First-principles data

monoclinic Zn<sub>5</sub>BeSSe<sub>5</sub> (Pm)
functional: r²SCAN
V/N: 21.2 Å³/atom

triclinic SnGeSi (P-1)
functional: MACE-MPA-0 (machine-learned potential)
V/N: 25.6 Å³/atom

monoclinic Cu<sub>2</sub>BeGeTe<sub>2</sub>Se<sub>2</sub> (C2)
functional: PBEsol0
V/N: 22.2 Å³/atom

B2PAs (Pmc21), +2.4% biaxial strain in the (001) plane
functional: PET-OMat-S (machine-learned potential)
V/N: 13.4 Å³/atom

monoclinic Sn<sub>2</sub>As<sub>2</sub>Te<sub>5</sub> (Cm)
functional: HSE
V/N: 31.6 Å³/atom

monoclinic PbPtS<sub>2</sub>Se (C2/m)
functional: r2SCAN+rVV10
V/N: 25.0 Å³/atom

rhombohedral AgLuSSe (R-3m), ε<sub>biax</sub> = -3% in the (11-20) plane
functional: r²SCAN
V/N: 22.0 Å³/atom

monoclinic GaInAlBSb<sub>3</sub>As (Pm)
functional: HSE
V/N: 25.9 Å³/atom